Compound  Space group  Case  Theory  Result
beta-O₄SnW  -  (201) surface plane  r2SCAN  γ_surf 0.3 J m-2
In₂NSc₂  R3̄m  -  r2SCAN  shear modulus μ 40 GPa; Young modulus 105 GPa
Ti2C  P-3m1  -  r2SCAN  net magnetization 0.0 Bohr magnetons per atom
CsCuLu₂Se₃Te  P3m1  -  r²SCAN+rVV10  shear modulus μ 25 GPa; Young modulus 64 GPa
Al₈Lu₃Tm  R3m  -  r²SCAN, from the Fermi surface  average plasma frequency 3.95 eV
MoSeTa  P4/nmm  -  optB86b-vdW  formation energy from the elements -0.3 eV/atom
MgMnNiO₄  Imma  -  r²SCAN+U  calculated energy band gap 0.6 eV
O₆SrTa₂  I4/mmm  -  r2SCAN  bulk modulus 217 GPa
C₂GaSn₂Ta₄  P6̄m2  -  r2SCAN  net magnetization 0.0 Bohr magnetons per atom
CaSnSe2  Imma  -  the study of doping limits (r²SCAN+rVV10, against HSE06's band edges)  p-type doping limit above the VBM -0.95 eV; n-type Fermi-level pinning position below the conduction band edge 0.56 eV
Ca₂Ge₃Y₃  P6₃/mcm  -  r2SCAN  shear modulus μ 47 GPa; Young modulus 112 GPa
Ag₂SSe  I4̄2d  -  r2SCAN  formation energy from the elements 0.1 eV/atom
KBa4LaIn4O12  Cmmm  -  HSE06  cell volume per atom 17 Å³/atom
Ag₂Ba₃O₅Sc₂Te₂  I4/mmm  -  r2SCAN  D_calc 6.33 g/cm^3; formation energy ΔEcp relative to the most competing phases 19 meV per atom; E_coh per atom 5.31 eV/atom
CaNd2Ga2O7  Cmc21  (100) surface  r2SCAN  γ_surf 1.1 J m-2
Cu₄MnSn  F4̄3m  -  r2SCAN  formation energy from the elements 0.0 eV/atom